DFT results

With ωB97X-D3(BJ), we obtain for the gas-phase protolysis Ir(hfac)(CO)2 + N2H4 → Ir(NH2NH)(CO)2 + Hhfac (Hhfac: hexafluoroacetylacetone (enol), hfac: hexafluoroacetylacetonate) an Ir-N bond length in the first product (bond formed by the reaction) of 2.03 Å, an Ir–N Mayer bond order in the first product (new bond) of 1.27, a q_Hirshfeld(Ir) in product 1 of 0.01 e, a length of the new hydrogen–oxygen bond in the second reaction product of 0.99 Å and a Mayer bond index for the H-O bond formed in the second product of 0.88.

Calculations on a V_O–N complex near the Al2O3/GaN(0001) interface (0.8 Å deep in a-Al2O3 on Ga-face GaN (0001), interface 1) with r²SCAN (remark: one site in one model; a lower structure may be missing; not checked against measurements) yield a N BE w.r.t. isolated atom (Fermi level at GaN VB maximum, positive = bound) of 2.54 eV and an energy released on binding a free N atom with the Fermi level in the middle of the GaN band gap of 5.07 eV.

Calculations on a Be-for-Al substitution in Al1 Sc1 (Pm-3m) (rich limits from the elemental reference phases or the onset of spontaneous vacancy formation, neglecting secondary compound phases) with optB86b-vdW on r2SCAN geometries (remark: not checked against measurements) yield a defect formation energy of dissolved Be, Sc-rich chemical potentials, bulk Be reference of -0.19 eV and a defect formation energy of dissolved Be, Al-rich chemical potentials, bulk Be reference of 0.76 eV.

With RPBE on r2SCAN+rVV10 geometries, we obtain for a shorted capacitor of tetragonal (P4mm) PbZr0.5Ti0.5O3 (001) between Cr(001) electrodes (17 cation planes thick, ending in PbO, ordered alloy, bcc Cr strained to fit the film, abrupt single-domain model) (remark: the same calculation in HSE06 missed its lab check; sensitive to spin; a band edge is near the Fermi level in r2SCAN+rVV10, so carriers may spill into the film; electrons in the film probably pin an interface's barrier) an n-type SBH (polarization away from the interface) of 0.12 eV, a Φ_n (P pointing toward the interface) of 0.23 eV, a hole SBH at the interface on the tail side of the polarization vector of 2.37 eV and a depth of the valence-band maximum below the electrode Fermi level (P toward the interface) of 2.26 eV.

With RPBE//rev-vdW-DF2, we obtain for the loss of one H atom from adsorbed CCH2CHCCCHCHC to the Ir(100) surface, leaving CCHCHCCCHCHC* and H* an E_TS − E_IS, with the adsorbed reactant as initial state of 0.89 eV.

With RPBE on rescaled r2SCAN geometries, we obtain for C trapped at a vacancy of N in hafnium mononitride (Fm-3m) (C at a site neighboring 6 Hf) (remark: not checked against measurements) an E_b of interstitial C to the vacancy (no ZPE, E_b > 0 for attraction) of 5.82 eV and a zero-point-corrected vacancy binding energy E_bind of interstitial C (ZPE from r2SCAN, positive when binding is favorable) of 5.83 eV.

With PBEsol on r2SCAN geometries, we obtain for an excess Na atom in non-crystalline Ni50Ta50 (relaxed from the largest voids, site-averaged) (remark: the same calculation in r2SCAN missed its lab check; a learned potential made the glass; single hops understate the barrier to diffusion) an activation energy of the lowest-barrier elementary jump of 1.73 eV.

Calculations on vacancy-mediated Os diffusion in nickel monoaluminide (Pm-3m) (on the Ni sublattice, in a pair with one Ni vacancy) with PBEsol on r2SCAN geometries (remark: not checked against measurements; activation energies built on it missed their lab check) yield a barrier to long-range 3D migration of 3.74 eV and a highest transition-state energy among the impurity hops, referenced to the ground-state impurity–vacancy complex of 3.74 eV.

Calculations on rutile TiO2 with 2 Al for Ti and 1 Mo for Ti in 8 formula units (lowest arrangement found, stress-free, space group C2) with GGA-PBEsol (remark: not checked against measurements; functionals give different space groups) yield a lowest zone-center optical phonon frequency of the 24-atom cell without LO-TO splitting of 34 1/cm and a frequency of the highest zone-center optical mode (24 atoms per cell, no LO/TO splitting) of 852 1/cm.

With PBEsol ΔSCF on r2SCAN+rVV10 geometries, we obtain for a surface Zr atom (bonded to 6 O, and to O of the adsorbate; 1.1 Å below the adsorbate-free surface's top heavy atom) beside reacted acetylacetone (enol) (split into C5H7O2 (on Zr) and H (on O)) on hydroxylated monoclinic ZrO2(001), with 7.5 bridging OH per nm² (coverage 0.93 per nm²) (remark: its lab check passed, but had no case like this; other products may be lower; less sure for a transition metal in a compound) a Zr 3d5/2 BE shift from the substrate signal of 0.27 eV.

Calculations on cyclo[CH(SiCl3)CHCHCHCH] adsorbed on Si/Ti-terminated C54-TiSi2(131) (axes a < b < c) with detailed balance with unit sticking on rev-vdW-DF2 (remark: this method missed its lab check on binding energies; some starts fell apart, so it may be short-lived) yield a log10 k_des (s⁻¹) at 200 °C of -1.1, a log10 k_des (s⁻¹) at 300 °C of 2.3 and a log10 k_des (s⁻¹) at 400 °C of 4.7.

With TASK, we obtain for substitutional N on an O site with added H near the amorphous Al2O3/amorphous InGaZnO4 interface (6.5 Å deep in a-InGaZnO4, measured from interface 1) (remark: one site in one model; the passivant doesn't stay bonded at the defect; includes a wider rearrangement of the stack; the same calculation in HSE06 missed its lab check) a Fermi level above the amorphous InGaZnO4 VBM at which charge states +3 and 0 have equal formation energy of 1.12 eV.

Calculations on an In atom (bonded to 5 O at 2.04 to 2.23 Å) in amorphous oxide of In and Ga in the atomic ratio 2:1 (melt-quench model no. 6, without defects) with LAK on r2SCAN geometries (remark: such values missed their lab check, which had only other elements; a learned potential made the glass) yield a ¹¹⁵In NQCC (C_Q) of 206 MHz.

With r²SCAN, we obtain for an O atom (bonded to 1 In, 1 Ga and 1 Zn; 3.77 Å from the defect) at an O vacancy (charge +2; the missing O was bonded to 2 In, 1 Ga and 1 Zn; nearest metals In at 2.3 Å, Zn at 2.3 Å, In at 2.9 Å, Ga at 2.9 Å and Ga at 3.4 Å) in amorphous In-Ga-Zn oxide (In:Ga:Zn = 2:3:1) (remark: such values missed their lab check; a learned potential made the glass; the sign means little, as η is near 1) an electric quadrupole coupling constant C_Q of the O-17 nucleus of 3.57 MHz and a η (EFG) of 0.94.

With LAK on r2SCAN geometries, we obtain for a Zn atom (neighbours O at 1.94, 1.96 and 2.04 Å; nearest metal Ga at 2.55 Å; 1.87 Å from the defect) at an O vacancy holding one H (charge 0; as H on metal; the missing O was bonded to 1 In, 1 Ga and 2 Zn; nearest metals Zn at 1.9 Å, Ga at 1.9 Å, Zn at 2.4 Å, In at 2.4 Å and Ga at 2.6 Å) in a-InGaZnO (In:Ga:Zn = 3:2:1) (remark: not checked against measurements; a learned potential made the glass; the isotropic part lacks core polarization; this form is never the stable one in HSE06) a ⁶⁷Zn isotropic hf coupling of 181 MHz, a principal ⁶⁷Zn HFCC (smallest in magnitude) of 165 MHz, an intermediate-magnitude ⁶⁷Zn A-tensor principal component of 172 MHz and a largest-magnitude principal value of the ⁶⁷Zn hyperfine tensor of 206 MHz.

Calculations on Sr on Si's site in HfSiO4 (I41/amd) with HSE (remark: this charge state isn't settled) yield a d_min(Sr–O), q = +4 of 2.36 Å, a displacement of Sr from the lattice site in charge state +4 of 1.07 Å, a d_min(Sr–O), q = +3 of 2.27 Å, a displacement of Sr from the lattice site in charge state +3 of 0.95 Å, a d_min(Sr–O), q = +2 of 2.26 Å and a displacement of Sr from the lattice site in charge state +2 of 0.82 Å.

With HSE06 on r2SCAN+rVV10 geometries, we obtain for polar o-Hf0.5Zr0.5O2 co-doped on the cation sublattice with Y (12.5%) and W (6.25%) (unstressed, a single quasi-random Hf13Zr13Y4W2O64 supercell, uniform P reversal in which polar and spacer layers trade places) a theoretical energy gap (at the transition state) of 4.0 eV.

Calculations on a Zn atom (neighbours O at 1.82, 1.95, 2.01 and 2.12 Å; nearest metal Ga at 2.83 Å; 3.87 Å from the defect) at interstitial H (charge +1; as a hydroxyl; nearest metals Zn at 2.5 Å, In at 2.5 Å, Ga at 2.7 Å, In at 2.7 Å and In at 2.9 Å) in a-InGaZnO (In:Ga:Zn = 2:1:1) with HSE06 ΔSCF on r2SCAN geometries (remark: not checked against measurements; a learned potential made the glass; includes a lasting rearrangement of the glass; without the cell's charged background, about 0.2 eV higher per unit of positive charge) yield a core-electron binding energy shift ΔCEBE of Zn 2p from the Zn mean in the defect-free film of -0.04 eV.

With transition-state theory with Eckart tunneling on PBE0-D3(BJ)//ωB97X-D3(BJ), we obtain for the gas-phase ligand exchange Sc(N(CH3)2)3 + Si2H6 → ScH(N(CH3)2)2 + CH3N(CH3)SiH2SiH3 (remark: not checked against measurements; overstated, as the saddle lies below the reactants) a log₁₀ of the second-order rate constant (cm³ molecule⁻¹ s⁻¹) in the infinite-pressure limit at 100 °C of -16.6, a log₁₀ of the second-order rate constant (cm³ molecule⁻¹ s⁻¹) in the infinite-pressure limit at 200 °C of -14.7, a log₁₀ of the second-order rate constant (cm³ molecule⁻¹ s⁻¹) in the infinite-pressure limit at 300 °C of -13.5 and a log₁₀ of the second-order rate constant (cm³ molecule⁻¹ s⁻¹) in the infinite-pressure limit at 400 °C of -13.1.

With HSE06 on r2SCAN geometries, we obtain for an O atom (bonded to 1 In, 2 Ga and 1 Zn; 2.73 Å from the defect) at an O vacancy (charge +2; the missing O was bonded to 1 Ga and 3 Zn; nearest metals Zn at 1.7 Å, Ga at 2.3 Å, Ga at 2.6 Å, Zn at 2.8 Å and Zn at 2.8 Å) in a-InGaZnO (In:Ga:Zn = 1:3:6) (remark: such values missed their lab check; a learned potential made the glass; includes a lasting rearrangement of the glass) an electric quadrupole coupling constant C_Q of the O-17 nucleus of 2.23 MHz.

With PBEsol on r2SCAN geometries, we obtain for vacancy-mediated Pt diffusion in titanium monosilicide (Pnma) (Si-site substitution plus Si vacancy, b < c < a cell convention, element-rich limits at the elemental phases or spontaneous vacancy onset, ignoring other compounds) (remark: the same calculation in r2SCAN missed its lab check; an upper bound; diffusion in real samples may be far faster) a Ti-rich activation energy for diffusion via equilibrium vacancies of 4.10 eV and a Si-rich activation energy for diffusion via equilibrium vacancies of 5.81 eV.

Calculations on In-site-doped InSb (F-43m) with 4.5×10²⁰ Ga atoms per cm³ (3.12% of that sublattice) (ordered neutral dopants, r2SCAN+rVV10 lattice parameters of the pristine host, spin-orbit coupling neglected) with HSE06 on r2SCAN geometries (remark: not checked against measurements) yield a conduction-band velocity normalised to the undoped value, after correction for supercell folding, at the energy to which one electron per dopant would fill the band of 1, an unfolded conduction band (CB) weight at the Fermi level for an electron density equal to the dopant density of 99 %, a Ga character of the conduction band at the Fermi level corresponding to one electron per dopant of 2.7 % and a CB weight on replaced host atom (undoped, at E_F for n = N_dopant) of 1.7 %.

Calculations on the aqueous oxidation of the Si-C bond in SiF3-CH2SiH3, a cluster model of SiC or SiCO, by peracetic acid (microsolvated by 3 additional H2O, c(etchant) = 1 mol/L, oxidation in multiple steps) with r2SCAN-D4/SMD//B3LYP-D4 (remark: this method missed its lab check) yield a ΔG of the reactant complex vs. separated reactants (25 °C) of 23.4 kJ/mol, a Gibbs energy of the first transition state relative to the separated reactants (2 Si-O bonds form and H transfer, 25 °C) of 74.7 kJ/mol, a ΔG(INT) vs. separated reactants (adduct, 25 °C) of 34.3 kJ/mol, a Gibbs energy of the second transition state relative to the separated reactants (C-O forms, Si-C breaks and O-O breaks, 25 °C) of 68.4 kJ/mol and a Gibbs free energy change from the separated reactants to the product complex at 25 °C of -281.8 kJ/mol.

Calculations on an O atom (neighbours In at 2.07 Å (which has 5 O), In at 2.13 Å (6 O), In at 2.15 Å (5 O)) in low-density amorphous structure of InGaZnO4 at 5.24 grams per cubic centimetre (defect-free quenched configuration #6, spectral broadening 1 eV, measured ZnO peak used as the energy calibration standard) with r2SCAN with half a core hole (remark: such values missed their lab check; a learned potential made the glass) yield an oxygen K-edge photoabsorption onset (defined by σ reaching 0.25 Mb) of 530.94 eV, a center of gravity of the O K-edge absorption from 528 to 548 eV of 538.39 eV, a position of the 1st of 4 absorption peaks at the O K edge of 532.6 eV, an O K-edge absorption peak energy (2nd of 4 peaks) of 537.9 eV, an O K-edge XANES peak position (peak 3 of 4) of 540.1 eV and a 4th peak energy in O K-XANES (of 4 peaks) of 544.8 eV.

Calculations on interstitial oxygen near the interface between Al2O3 and Si(001) (0.6 Å into the Si from interface 2, the lower (001) face of Si against Al2O3, bonded to 2 Si at charge 0, bonded to 2 Al at charge -2) with HSE (remark: one site in one model; a metastable level; not converged with the cell's size; its depth differs with its charge; this method missed its lab check; includes rebonding) yield an optical (vertical) transition level ε_opt(-1→-2) above the valence band edge of Si of 1.08 eV, a relaxation energy after the vertical transition from charge -1 to -2 of 0.51 eV and a mass-weighted distortion ΔQ (-1/-2) of 13.6 amu^½ Å.

With PBEsol on HSE06 geometries, we obtain for a Fe–Sn defect pair (Fe_Ga–Sn_Ga) in wurtzite gallium(III) nitride (P63mc) (charge 0, spin 2, about Cs symmetry, nucleus: N with 2 Ga at 1.92 Å, 1 Sn at 2.00 Å and 1 Fe at 2.10 Å, 2.1 Å from the atom with the most spin) a ¹⁴N Fermi contact hyperfine constant of 4.69 MHz, an axial part b of the ¹⁴N hyperfine interaction (A∥ = a_iso + 2b) of 0.70 MHz, a ¹⁴N quadrupole coupling constant e²qQ/h of -1.44 MHz and a Voronoi atomic spin population ρ of 0.078 electrons.

Calculations on Sc(acac)3 adsorbed on Al/Sc-terminated Al3Sc(111) precovered with 4.9 CH3 per nm² (2.03 nm² cell, acac: acetylacetonate) with optB88-vdW//rev-vdW-DF2 (remark: the same calculation in rev-vdW-DF2 missed its lab check on clean surfaces; it binds differently on the clean surface) yield a change in adsorption energy relative to the clean surface (positive = weaker binding) of 1.33 eV.

With r²SCAN, we obtain for the Mg-O pair (Mg on Ru's site and interstitial O) in ruthenium metal (P63/mmc) (96-site cell, 1.79 Å separation, no common host neighbours, O with 3 Ru neighbours) a change in total relaxation volume on association of the two defects of -1.9 Å3, a maximum host-atom displacement of 0.20 Å, a Bader charge on Mg of 1.54 e, a minimum Mg-Ru distance of 2.49 Å, a displacement of Mg from the ideal lattice site of 0.35 Å and a Bader charge on O of -1.06 e.

Calculations on bromine transfer from adsorbed SiBrN(CH3)2 to the Si-terminated HfSi(210) surface (b < c < a setting) to form adsorbed SiN(CH3)2 with optB88-vdW//rev-vdW-DF2 (remark: the same calculation in rev-vdW-DF2 missed its lab check) yield an E_TS − E_IS, with the adsorbed reactant as initial state of 0.01 eV.

With r2SCAN+rVV10, we obtain for initially bare hexagonal La2O3(0001), after adsorbing 5.8 HCl per nm² (1.20 nm² cell) (remark: a rebuilt layer, which a real surface needn't reach; from a provisional projection) a mean Cl-La ICOHP for added Cl bonded to 3 La of -2.31 eV and a mean BO(Cl–La) by ICOBI, added Cl bonded to 3 La of 0.36.

With GGA-PBEsol, we obtain for a single V atom adsorbed on Al(100) (remark: the same calculation in r2SCAN+rVV10 missed its lab check on barriers) a lowest-barrier direction's hop activation energy of 0.863 eV and an exchange-mechanism migration barrier of the adatom at the surface of 0.156 eV.

With optB88-vdW//rev-vdW-DF2, we obtain for CH2CHCHN(CH2)CH2* → CH2NCH2* + CH2CHCH* on O-precovered, Si-terminated NiSi2(111) (7.8 O/nm²) (supercell area of 1.15 nm²) (remark: the same calculation in rev-vdW-DF2 missed its lab check on clean surfaces' barriers; the layer has a lower arrangement that the search missed; the surface itself rearranges; counts from the reactant's rearranged layer; the search may have missed a lower arrangement of the layer; may include a further rebuilding of the surface) a change in apparent activation energy relative to the clean surface, both measured from the gas phase of 0.43 eV.